Calculated properties

compound; space group; case; functional; remark; result; measured
Hf₂InN₄Zr₃; #12; -; r²SCAN; -; formation energy -1.04 eV per atom; -
BaPb₄Se₅; #71; -; HSE; -; "unit cell dimension a 4.423 Å; lattice constant b 6.273 Å; lattice constant c 22.20 Å; volumetric mass density 7.337 g/cm^3; mean nearest-neighbor separation 3.077 Å; shortest interatomic distance d_min 3.056 Å"; -
L12 Pd₃Ti; -; vanadium on the titanium site, substituted fraction x = 1/8; GGA-PBEsol; -; "spin polarization near the Fermi level 30.02 %; largest on-site spin moment 1.668 μ_B"; -
EuGa₄; #139; neutral gallium self-interstitial (Gaᵢ), 25-atom supercell, Ga-rich conditions; r²SCAN; -; formation energy E_f 3.20 eV; -
V13W3; Amm2; Mo substituting for W (next to 12 V and 2 W), 1 in 6; r²SCAN; -; "unit cell dimension a 6.057 Å; lattice constant b 8.401 Å; lattice constant c 8.646 Å; mean distance between the dopant and its 14 nearest neighbours 2.795 Å; volume change per atom -0.146 %"; -
BaCaN₂Zn; #107; -; AM05; doubtful; hole effective mass (harmonic mean over directions) 0.867 m_e; -
HKNaP; #156; barium on the potassium site (BaK), substituted fraction x = 1/18; LDA; doubtful; "total spin moment per cell 0.002 μ_B; largest on-site spin moment 0.000 μ_B"; -
As₂BaO₈Ti; #147; neutral titanium self-interstitial (Tiᵢ), calculated in a cell of 36 atoms; DD-RSH-CAM; -; "calculated widest DOS gap near the Fermi level EF 4.578 eV; calculated HOMO-LUMO gap 4.578 eV"; -
Ge₄SeTe₃; #13; -; r²SCAN; -; shortest interatomic distance d_min 2.574 Å; -
Ga₂Pt₂Zn (100) surface; #127; 13.9-Å-thick slab; optPBE-vdW; -; WF 5.01 eV; -
CaCu₂Ge₂Y (112̄0) surface; #164; 6.3-Å-thick slab; r²SCAN; -; "mean nearest-neighbor separation 2.561 Å; slab thickness between the outermost nuclei 4.404 Å; shortest interatomic distance d_min 2.339 Å"; -
Zn3S2Se; I-4m2; In substituting for Zn (next to 4 S), 1 in 15; N12-SX; -; "calculated widest DOS gap near the Fermi level EF 1.955 eV; calculated HOMO-LUMO gap 0.212 eV; total spin moment per cell 0.990 μ_B; largest on-site spin moment 0.300 μ_B"; -
B₂PbSe₄ (100) surface; #97; 3.7-Å-thick slab; HISS+SOC; -; calculated Eg 1.24 eV; -
Sb₂SrZn; #129; neutral antimony-site vacancy (VSb) (8-fold site), calculated in a cell of 32 atoms; rev-vdW-DF2; -; DOS near EF (about ±0.4 eV) 0.272 states/eV per atom; -
AgInSe₂ (silver indium diselenide); #166; vanadium on the silver site, substituted fraction x = 1/7; GGA-PBEsol; doubtful: the moment doesn't fit the electron count, so bands are partly filled on this k-mesh; "DOS near EF (about ±0.4 eV) 0.294 states/eV per atom; spin polarization near the Fermi level 34.43 %; total spin moment per cell 2.391 μ_B; largest on-site spin moment 2.173 μ_B"; -
Ti3VO8; Immm; (001) surface, 9.7 Å film; r²SCAN; -; "mean nearest-neighbor separation 1.865 Å; slab thickness between the outermost nuclei 8.941 Å; shortest interatomic distance d_min 1.697 Å"; -
AsAu₂Ba₄P; #10; neutral arsenic-site vacancy (VAs), 32-site supercell, all Δμ = 0 relative to the elemental phases; SevenNet-l3i5 (machine-learned potential); -; formation energy E_f 1.05 eV; -
PdZn₅; #189; -; GGA-PBEsol; without LO-TO splitting; ω_max(Γ) 228 cm-1; -
Ir₄Rh (101̄1) surface; #166; 7.0-Å-thick slab; r²SCAN; -; DOS near EF (about ±0.2 eV) 1.259 states/eV per atom; -
ZrCu7Al5; Cm; -; r2SCAN-L; -; DOS near EF (about ±0.4 eV) 0.294 states/eV per atom; -
Cl₆Cs₂CuMn (100) surface; #139; 10.8-Å-thick slab; HSE; -; conduction band minimum below the vacuum level 5.81 eV; -
Cs2TiF4Cl2; C2/m; (010) surface, 3.4 Å film; r²SCAN; -; conduction band minimum below the vacuum level 3.41 eV; -
InPd₃Sn₂; #63; -; SOGGA; -; DOS near EF (about ±0.4 eV) 0.455 states/eV per atom; -
Ge₃Ta₂Zr₃; #193; niobium on the zirconium site (NbZr), substituted fraction x = 1/12; GGA-PBEsol; -; substitutional energy 0.92 eV; -
G-phase Al₁₆Ni₇Ti₆; -; neutral titanium-site vacancy (VTi), calculated in a cell of 29 atoms; r2SCAN+rVV10; -; DOS near EF (about ±0.4 eV) 0.459 states/eV per atom; -
GeS₅Se₅Sn₄; #8; two-dimensional crystal, 1-layer; PET-OMat-S (machine-learned potential); doubtful: it includes the strain energy of another functional's geometry; formation energy -0.29 eV per atom; -
Bi₂O₂Te (bismuth oxytelluride); #139; antimony on the bismuth site (SbBi), dopant: Sb, 10%; r²SCAN; -; "calculated widest DOS gap near the Fermi level EF 0.255 eV; calculated HOMO-LUMO gap 0.255 eV"; -
As₂HfMnO₈; #119; neutral oxygen-site vacancy (VO) (2-fold site), 36-site supercell, all Δμ = 0 relative to the elemental phases; GGA-PBEsol; not the ground state; formation energy E_f 2.29 eV; -
rocksalt strontium monotelluride; -; -; GGA-PBEsol; -; "unit cell dimension a 6.614 Å; volumetric mass density 4.940 g/cm^3; mean nearest-neighbor separation 3.307 Å; mean Te–neighbor distance (6 nearest neighbors) 3.307 Å"; a = 6.659 Å (rock-salt (B1)), density = 4.83 g/cm³ (rock-salt)
Rb₂S₄ScY; -; (112̄0)-oriented film, ≈8 Å thick, Rb → Na substitution at the outermost Rb sites; HSE12; -; conduction band minimum below the vacuum level 1.38 eV; -
PtCu3; Pm-3m; Mo substituting for Cu, 1 in 24; MS-PBEl; -; DOS near EF (about ±0.4 eV) 0.409 states/eV per atom; -
Ge₃Nb₂Ti₃; #193; -; HSE; -; DOS near EF (about ±0.4 eV) 0.508 states/eV per atom; -